DFT results

Hf (P63/mmc), cleavage on the (11-20) plane, cut between atomic planes 1.60 Å apart by r2SCAN -> surface broken bond density Db 43.1 per nm², elastic stiffness C′_33 (x′_3 along the plane normal) 197 GPa